| crystal | case | theory | remark | net Bader charge of the calcium atom under attack [e] | Bader charge of the leaving oxygen [e] | QTAIM charge of the molecule's N atom [e] | AIM charge on the hydrogen atom being transferred [e] |
|---|---|---|---|---|---|---|---|
| vitreous CaMgSi2O6 | reaction Ca-O + NH3 → Ca-NH2 + H-O of one molecule with one Ca-O bond, at a typical 2.41 Å Ca–O bond (attacked Ca with CN = 7 to O, leaving O bound to 1 Si + 3 Ca, angles 98°, 101° and 161° to the bond), at the saddle point | r²SCAN+rVV10 | a learned potential made the glass; other bonds change too; the attacked bond doesn't fully break | 1.58 | -1.45 | -1.54 | 0.62 |